- amorphous Ga2O3, O atom (of those within 4 Å) whose 1s level changes most at interstitial H (charge -1): HSE06 ΔSCF on r2SCAN geometries (remark: not checked against measurements; a learned potential made the glass; some sites aren't minima in HSE06; some sites include a lasting rearrangement of the glass; most sites probably have a lower form) scatter (1σ) of the core-level O 1s binding-energy shift (over 33 sites) 0.49 eV
- α-Al2O3 (R-3c), Re on Al's site, charge -2, atom: Al with 6 O at 1.90 to 1.97 Å, 2.5 Å from the defect: r²SCAN Bader charge of Al (ground state) 2.50 e, change in the Bader charge of Al (from the perfect crystal) -0.01 e
- near-interface N dangling bond with mixed back bonds (two Si, one Ga) for Si3N4 on polar-oriented Al0.25Ga0.75N, 1.5 Å into the amorphous Si3N4 from interface 1, the metal face, (0001), of Al0.25Ga0.75N against Si3N4, total charge 0, reaction: N-H + H′2 → N-H′ + HH′: HSE06 + transition-state theory with a kT/h prefactor (remark: one path at one site in one model; not checked against measurements) log10 of the zero-point-corrected forward rate per second (at 125 °C) -4.7, log10 of the zero-point-corrected forward rate per second (at 400 °C) 2.7, log10 of the zero-point-corrected reverse rate per second (at 125 °C) -4.7, log10 of the zero-point-corrected reverse rate per second (at 400 °C) 2.7
- hydrogenated amorphous silicon carbide (a-SiC:H, 42 at.% H, Si40C44H60 cell), reaction Si-Si + HBr → Si-Br + H-Si of one molecule with one Si-Si bond, at one 2.39 Å bond picked for a low transition state, for a low product and as typical, with the attacked Si bonded to 2 C and 2 Si, and the leaving Si to 1 H, 2 C and 1 Si at angles of 98°, 116° and 116° to the bond, at the transition state: r2SCAN+rVV10 (remark: the glass is a bond-switching model) Bader charge of the attacked Si 1.37 e, Bader charge of the leaving Si 2.23 e, Bader charge of the molecule's Br -0.43 e, Bader charge of the transferred H -0.18 e
- reaction Ti(CH3)2Cp2* → Ti(CH2)(CH3)Cp2* + H* on Si-terminated C54-TiSi2(111) precovered with 2.8 (Cp) per nm², A = 1.82 nm²: harmonic transition-state theory on rev-vdW-DF2 (remark: this method missed its lab check on clean surfaces' barriers; the layer rearranges into a higher form than its reference, and a lower one may exist; any barrier to entering the layer is left out; may be too fast, as any rise to the separated fragments isn't counted) log10 of the reaction probability per collision from the gas (300 °C, if the layer doesn't block it) -8.1
- solid Fe(C8H18N3)2(tmeda) (C8H18N3 has SMILES CC(C)(C)N=N[N-]C(C)(C)C), molecular solid, C2/c, 2 f.u. per primitive cell: rev-vdW-DF2 mean Fe-N bond length 2.246 Å, shortest intermolecular H-H contact 2.09 Å, shortest intermolecular C-H contact 2.89 Å, shortest intermolecular C-C contact 3.57 Å
- aqueous cleavage of the Si-Si bond of SiH2(NH2)-SiH3 (a cluster model of silicon-rich nitride) by OH⁻, 3 additional explicit water molecules, 1 M etchant, associative mechanism: r2SCAN-D4/SMD//B3LYP-D4 (remark: this method missed its lab check) Gibbs energy of the product complex relative to the separated reactants (25 °C) -92.8 kJ/mol
- (10-10)-oriented β-Si3N4 with 4.5 NH2 and 4.5 NH surface species per nm², band of the wag of NH2 bonded to Si (mixed with the motion of the slab's own bonds; 6 modes per cell), simulation cell of 1.3 nm²: r2SCAN+rVV10 (remark: such values missed their lab check in r2SCAN+rVV10; less sure, as it couples to atoms that were held) harmonic wavenumber of the band's lowest mode 704 cm-1, harmonic wavenumber of the band's highest mode 732 cm-1
- InAl3P4 (P-43m), interstitial Ti, an ordered alloy: DD-RSH-CAM (remark: a lower state may be missing; a further charge may be stable; this method missed its lab check) highest stable charge 3 e, lowest stable charge 0.00 e
- Bi3SbTe6 (#166), interstitial Mo (Mo_{i}), ordered alloy, elemental reference states for all atomic chemical potentials: HSE06 (remark: a lower state may be missing; a hybrid suits this metal reservoir poorly; not checked against measurements) formation energy with Fermi level in mid gap 1.45 eV, most stable charge with Fermi level in mid gap 3 e, formation energy with Fermi level at valence band top (charge +3) 0.37 eV, formation energy with Fermi level at valence band top (charge +2) 0.90 eV, formation energy with Fermi level at valence band top (charge +1) 1.54 eV, formation energy with Fermi level at valence band top (charge 0) 2.26 eV
- silylated SiO2 (α-cristobalite, (101) face) with 2.4 –OSi(CH₃)₃ and 2.4 residual OH per nm², C atom (in a molecule with no bond to the surface; bonded to 3 H and N; one of 4 alike) of intact adsorbed Hf(NEtMe)4, adsorbate coverage of 0.61 per nm²: PBEsol ΔSCF on r2SCAN+rVV10 geometries (remark: not checked against measurements; one of several forms of this termination) core-level C 1s binding-energy shift (relative to C bonded to 3 H and N in gaseous Hf(NEtMe)4, a mean over 4 such atoms) -0.88 eV
- monoclinic ZrO2 (#14), Mg–C complex (Mg_{Zr}–C_{O}), charge -1, spin 1/2, on the O site with 3 Zr at a mean 2.09 Å, about C1 symmetry, nucleus: C with 1 O at 1.40 Å, 3 Zr at 2.27 to 2.61 Å and 1 Mg at 2.50 Å, part of the defect and with the most spin: r2SCAN on HSE06 geometries (remark: this charge is never the stable one; in a test radical the isotropic part was over 25% off the all-electron value) isotropic ¹³C hyperfine coupling a 95.4 MHz, axial ¹³C hyperfine coupling b (A∥ = a + 2b) 56.4 MHz
- single Ag adatom on Cl-terminated Si(111) (one Cl per surface Si atom): transition-state theory on PBEsol with r2SCAN+rVV10's prefactor (remark: the same calculation in r2SCAN+rVV10 missed its lab check on barriers) rate per path of hopping in the easiest direction (25 °C) 1e+10 s⁻¹, rate per path of hopping in the easiest direction (100 °C) 2.9e+10 s⁻¹
- H2 adsorbed on Al-terminated γ-TiAl(110) precovered with 10.2 CH3 per nm², 1.37 nm² cell: RPBE//rev-vdW-DF2 (remark: the same calculation in rev-vdW-DF2 missed its lab check on clean surfaces; the surface itself rearranges; the layer rearranges into a lower form than its reference; the layer has a lower arrangement that the search missed; may include a further rebuilding of the surface) adsorption energy (negative if bound) 0.02 eV, change in adsorption energy from the clean surface (positive if weaker) 0.02 eV
- GeO2 film on the Ge(001) substrate, O atom (bonded to 2 Ge at 1.76 to 1.77 Å with an angle of 154°; 1.8 Å from the defect's centre; 0.5 Å into the Ge from the interface) at a Ge dangling bond (backed by two Ge and one O) (charge 0; spin moment 1 μB; 0.8 Å into the Ge from the interface) in a stack: HSE06 (remark: one small model of the interface) intrinsic-atomic-orbital (IAO) charge of O (ground state) -0.81 e
- Ga_1 on Au(111): r2SCAN+rVV10 (remark: this method missed its lab check on metal adatoms) adsorption energy from the free atom (negative if bound) -3.037 eV
- the gas-phase protolysis TiCpCl3 + HCOOH → Ti(HCOO)Cl3 + CpH: PW6B95-D3(BJ)//ωB97X-D3(BJ) (remark: the same calculation in ωB97M-V missed its lab check on activation energies) activation enthalpy at 298 K (from separated reactants, singlet path) 133.7 kJ/mol
- non-crystalline Ga-Zn oxide of metal composition Ga:Zn = 5:1, Ga atom (bonded to 4 O; 2.72 Å from the defect) at interstitial H (charge -1; as H on metal; nearest metals Ga at 1.5 Å, Ga at 2.7 Å, Ga at 2.8 Å, Ga at 3.2 Å and Zn at 3.4 Å): HSE06 on r2SCAN geometries (remark: such values missed their lab check; a learned potential made the glass; usually not the lowest form at this charge) quadrupole coupling C_Q of ⁷¹Ga -24.5 MHz
- cubic Y2O3, Zr–Al complex (Zr_{Y}–Al_{Y}), charge +1, on the Y site with 6 O at 2.28 Å and the Y site with 6 O at 2.25 to 2.33 Å, atom: Zr with 6 O at 2.02 to 2.21 Å, part of the defect: PBEsol ΔSCF on r2SCAN geometries (remark: such values missed their lab check, which had only other elements) core-level Zr 3d binding-energy shift (relative to Zr on Y's site at charge +1) -0.42 eV
- wurtzite-phase Al0.67Sc0.33N (0001) layer between two grounded Ru (0001) contacts, 8 cation planes thick, ordered alloy with zigzag chains of the rarer cation, hcp Ru strained to fit the film, abrupt single-domain model, with 2/3 N added for each outermost cation at its top interface, polarized away from the top interface, planes counted from the interface that the polarization points away from: r2SCAN+rVV10 (remark: not checked against measurements) mean cation Bader charge in cation plane 1 2.23 e, mean cation Bader charge in cation plane 2 2.23 e, mean cation Bader charge in cation plane 3 2.23 e, mean cation Bader charge in cation plane 4 2.23 e, mean cation Bader charge in cation plane 5 2.23 e, mean cation Bader charge in cation plane 6 2.23 e
- a Ga dangling bond (backed by two As and one O) near the interface of Al2O3 on cation-terminated In0.5Ga0.5As(001), 0.5 Å into the In0.5Ga0.5As from interface 1, the upper cation-terminated (001) face of In0.5Ga0.5As against Al2O3, total charge 0, reaction: among the atoms of Ga-H + HCl, a step that breaks Cl-H and forms In-Cl, Al-O and H-H: HISS (remark: one path at one site in one model; the H2 is bound to the site; an end point may not be fully relaxed; the products have a lower arrangement; not checked against measurements) energy of the final state relative to the neutral passivated site alone and HCl in the gas 0.25 eV
- adsorbate-free monoclinic WO3(001) surface, ordered monolayer of the thiol C7H8S (R-SH → RS* + H*, R = benzyl, H* on a surface anion), molecules packed at 1.84 per nm², 1 to a cell: rev-vdW-DF2 (remark: this kind of calculation missed its lab check; such tilts were far too large; protons moved, so the layer isn't quite the equation's product) tilt of the tails from the surface normal 75 degrees
- AlCp adsorbed on Al/Cu-terminated θ-CuAl2(101): rev-vdW-DF2 (remark: this method missed its lab check on binding energies) harmonic free energy of adsorption at 10 Pa (200 °C) -0.44 eV, harmonic free energy of adsorption at 10 Pa (300 °C) -0.21 eV, harmonic free energy of adsorption at 10 Pa (400 °C) 0.03 eV
- TiAlN2 (I41/amd), Bi on Al's site, an ordered alloy: optB86b-vdW on r2SCAN geometries (remark: not checked against measurements) solution energy (against bulk Bi and bulk Al) 8.60 eV
- amorphous In-Ga-Zn-O (In:Ga:Zn = 5:1:6), O atom (bonded to 1 In, 1 Ga and 1 Zn; 2.70 Å from the defect) at an O vacancy holding one H (charge +1; as H on metal; the missing O was bonded to 4 Zn; nearest metals Zn at 1.9 Å, Zn at 1.9 Å, Zn at 1.9 Å, Zn at 2.2 Å and Ga at 3.4 Å): LAK on r2SCAN geometries (remark: such values missed their lab check; a learned potential made the glass) quadrupole coupling C_Q of ¹⁷O 3.78 MHz
- amorphous In-Ga-Zn-O (In:Ga:Zn = 5:1:3), In atom (with a share of the trapped electrons; neighbours O at 2.11, 2.19, 2.20 and 2.22 Å; nearest metal In at 2.96 Å; 1.9 Å from the defect) at an O vacancy (charge 0; the missing O was bonded to 4 In; nearest metals In at 1.8 Å, In at 1.9 Å, In at 1.9 Å, In at 3.6 Å and In at 3.7 Å): HSE06 on r2SCAN geometries (remark: such values missed their lab check, which had only other elements; a learned potential made the glass) quadrupole coupling C_Q of ¹¹⁵In 256 MHz, field-gradient asymmetry η 0.72
- Ge-site-doped SiGe (F-43m) with 7.3×10²⁰ V atoms per cm³ (3.12% of that sublattice), ordered alloy, periodic dopants in charge state q = 0, undoped lattice parameters from r2SCAN, w/o SOC: LAK on r2SCAN geometries (remark: not checked against measurements) spectral weight kept by the unfolded band (at the Fermi surface) 70 %, share of the band on V (at the Fermi surface) 20 %, share of the band on the replaced atom before doping (at the Fermi surface) 1.8 %
- CoSi2 (#225), random distribution of Ni on the Co sublattice, concentration 75% on the cobalt sublattice, 25.1 per 100 sites overall, frozen ions, orientationally averaged: PBEsol + Kubo-Greenwood (remark: the extrapolation to zero broadening is over 20% unsure; functionals differ widely on it) residual resistivity 5.6 μΩ cm, residual resistivity per defect concentration 0.22 μΩ cm per % of sites
- luzonite Ga3AlAs4 (#215), Bi at the Ga position (Bi_{Ga}), alloy with ordered site occupancies: r2SCAN with HSE06 band edges (remark: such peaks were too low in GaN) emission peak if radiative (electron capture at charge +1) 0.76 eV
- gas-phase reaction Mo(CO)5 + HOSiH2OSiH2OH → MoH(OSiH2OSiH2OH)(CO)5, second reactant: a molecular model of a pair of neighbouring silanols; surface modeled: silica: ωB97X-D3(BJ) (remark: the path may end in a higher isomer of the product) H-O distance (broken bond, in the product) 3.66 Å, Mo-H Mayer bond order (new bond in the product) 0.69
- a shorted capacitor of polar (Pca21) Hf0.5Zr0.5O2 (111) between Pt(111) electrodes, 6 cation planes thick, ordered alloy, fcc Pt strained to fit the film, abrupt single-domain model, polarization counted from cubic fluorite, with Nb in place of all the outermost cations and 1/2 O added for each outermost cation at its top interface, polarized toward the top interface: r2SCAN+rVV10 (remark: the same calculation in HSE06 missed its lab check; an electrode reconstructed; rough, as the potential in the film isn't linear; the film became distorted at an interface) electron barrier (interface that the polarization points away from) 2.48 eV, electron barrier (interface that the polarization points toward) 1.96 eV, hole barrier (interface that the polarization points away from) 2.15 eV, hole barrier (interface that the polarization points toward) 2.68 eV
- Ti2AlN (#194), interstitial Cr (Cr_{i}): r²SCAN magnetic moment of Cr 2.93 μB, relaxation volume 12.3 Å³, shortest Cr-Al distance 2.29 Å, shortest Cr-Ti distance 2.54 Å